{"formula": "Ba-Pd-Ga compound BaPdGa", "sg": "P2₁/c", "case": "using the CaPdGa cell parameters", "xc": "DFT (r2SCAN)", "calculated band gap [eV]": 0.0}
{"formula": "PbSnIn₂Cu₈Sb₄", "sg": "Cmmm", "case": "using the Au₈In₂SnPbSb₄ cell parameters", "xc": "DFT-PBEsol", "calculated band gap [eV]": 0.0}
{"formula": "palladium niobium sulfide (Pd₃Nb₂S₈)", "sg": "P3̄m1", "xc": "HSE06+D3(BJ)", "calculated band gap [eV]": 2.0}
{"formula": "Hg2Cd3S4Te", "sg": "R3m", "case": "+1.5% biaxial strain in the (10-10) plane", "xc": "hybrid DFT (HSE06)", "calculated band gap [eV]": 0.0}
{"formula": "sodium aluminum telluride (NaAlTe₂)", "sg": "P3̄m1", "xc": "DFT-PBEsol", "calculated band gap [eV]": 0.6}
{"formula": "V-Pt compound VPt₃", "sg": "Pm3̄m", "case": "+3% (001) biaxial strain", "xc": "DFT (r2SCAN)", "calculated band gap [eV]": 0.0}
{"formula": "Sr-Pd-Al compound SrPdAl", "sg": "P6̄2m", "case": "using the SrPdIn cell parameters", "xc": "DFT (LDA)", "calculated band gap [eV]": 0.0}
{"formula": "Au-Zn compound AuZn₃", "sg": "Pmm2", "xc": "HSEsol", "calculated band gap [eV]": 0.0, "expt.": "AuZn3 (primitive cubic, Pm-3n): band gap 0 eV (a metal, no gap)"}
{"formula": "Co-Ni-Cu-Sn compound CoNi₂Cu₃Sn₆", "sg": "P3m1", "case": "using the CoAu₂Cu₃Sn₆ cell parameters", "xc": "DFT-PBEsol", "calculated band gap [eV]": 0.0}
{"formula": "cobalt zirconium silicide (Co₂ZrSi₂)", "sg": "I4/mmm", "case": "uniaxially strained by -3% along [100], zero transverse strain", "xc": "HSE12s", "calculated band gap [eV]": 0.0}
{"formula": "ordered Si₀.₃₇₅Ge₀.₆₂₅", "sg": "R3m", "case": "-1.5% (0001) biaxial strain", "xc": "B3PW91", "calculated band gap [eV]": 1.4}
{"formula": "Mn2Co3GaS8", "sg": "R-3m", "xc": "DFT-PBEsol", "remark": "not the ground state", "calculated band gap [eV]": 0.0}
{"formula": "CsBrF₂", "sg": "P6₃/mmc", "case": "using the CsIF₂ cell parameters", "xc": "DFT-PBEsol", "calculated band gap [eV]": 3.0}
{"formula": "Ti₃Si₅C₈", "sg": "P3m1", "xc": "HSEsol", "calculated band gap [eV]": 1.7}
{"formula": "Pb2Hg2SeTe3", "sg": "R-3m", "xc": "hybrid DFT (HSE06)", "calculated band gap [eV]": 0.0}
{"formula": "rubidium aluminum bismuth hydride (RbAlBiH)", "sg": "P3m1", "xc": "hybrid DFT (HSE06)", "calculated band gap [eV]": 1.2}
{"formula": "ordered Rb₂K₀.₅Na₀.₅Sb", "sg": "P6̄m2", "xc": "hybrid DFT (HSE06)", "calculated band gap [eV]": 0.7}
{"formula": "C₅H₁₃N₃O₃", "sg": "P1̄", "case": "-2% (001) biaxial strain", "xc": "HSE06+D3(BJ)", "calculated band gap [eV]": 5.7}
{"formula": "AlB4NP4", "sg": "R3m", "xc": "HISS", "calculated band gap [eV]": 0.0}
{"formula": "ordered Cu₂Te₀.₅Se₂.₅", "sg": "I4/m", "xc": "r2SCAN+D3(BJ)", "calculated band gap [eV]": 0.0}
{"formula": "C₅H₉NO₆S", "sg": "P1̄", "case": "uniaxially strained by +3% along [001], zero transverse strain", "xc": "DFT (LDA)", "calculated band gap [eV]": 3.0}
{"formula": "ordered Cd₀.₂₅Zn₀.₅Hg₀.₂₅Se₀.₇₅Te₀.₂₅", "sg": "Cc", "xc": "hybrid DFT (HSE06)", "calculated band gap [eV]": 1.1}
{"formula": "C₁₆H₁₁ITe", "sg": "P1", "xc": "HSE06+D3", "calculated band gap [eV]": 1.2}
{"formula": "Sr2Au6In", "sg": "Fm-3m", "case": "at 1.5 GPa", "xc": "DFT (r2SCAN)", "calculated band gap [eV]": 0.0}